Simulation summary

At the r²SCAN level, LuNi5 in P6/mmm shows a formation energy of -0.3 eV per atom.
At the r²SCAN level, Sc2Mn2C3 in C2/m shows a formation energy of -0.4 eV per atom.
According to r²SCAN, quadruple perovskite YCu3V4O12 has a formation energy of -2.3 eV per atom.
According to r²SCAN+rVV10, KNi2In9 in P6/mmm has a formation energy of -0.2 eV per atom.
According to r²SCAN, Bi7CrRu16O48 in P-31m has a formation energy of -1.2 eV per atom.
Measurements on K2SO3 (P-3m1) find a formation enthalpy of -1125 kJ/mol (298 K). According to r²SCAN, K2SO3 in P-3m1 has a formation energy of -1.9 eV per atom.
According to r²SCAN, Pr3SbO7 in Cmcm has a formation energy of -3.1 eV per atom.
At the r²SCAN+rVV10 level, Tl3NbSe4 in I-43m shows a formation energy of -0.7 eV per atom.
At the r²SCAN+D4 level, Sb24BAs7S48 in Cm shows a formation energy of -0.3 eV per atom.
At the r²SCAN level, PtZr8Ge7O32 in C2 shows a formation energy of -2.7 eV per atom.
At the r²SCAN+rVV10 level, FeSbTe in P21/c shows a formation energy of 0.0 eV per atom.
According to r²SCAN, Ca2Mg2P3 in C2/m has a formation energy of -1.1 eV per atom.
At the r²SCAN+rVV10 level, ScHf6N in C2/c shows a formation energy of -0.5 eV per atom.
At the r²SCAN level, Cs4RhO5 in P21/m shows a formation energy of -1.2 eV per atom.
According to r²SCAN+U, trirutile Cr2TeO6 has a formation energy of -1.9 eV per atom.
At the r²SCAN level, Y2CoC in Immm shows a formation energy of -0.3 eV per atom.
At the r²SCAN+rVV10 level, SnGeO3 in R-3 shows a formation energy of -1.7 eV per atom.
According to r²SCAN, CsFe4As2 in R-3m has a formation energy of -0.2 eV per atom.
At the HSE06 level, In4GeS4 in Pa-3 shows a formation energy of -0.6 eV per atom.
At the r²SCAN level, Na4WO5 in P-1 shows a formation energy of -2.2 eV per atom.
According to r²SCAN, Ru5CuAl6 in Immm has a formation energy of -0.7 eV per atom.
According to r²SCAN, Ti18Nb12B36N in Amm2 (no spin) has a formation energy of -0.9 eV per atom.
At the GGA-PBEsol level, Cu2SnSeS2 in Imm2 shows a formation energy of -0.3 eV per atom.
According to r²SCAN+rVV10, MgBe2Te3 in Cmc21 has a formation energy of -0.6 eV per atom.